DFT results

Crystal; Symmetry; Functional; Remark; Density of states within about 0.2 eV of the Fermi level [states/eV per atom]
NbSn2Se6; C2/m; rev-vdW-DF2; -; 0.283
GePoTe; P21/m; r2SCAN+rVV10; doubtful; 0.334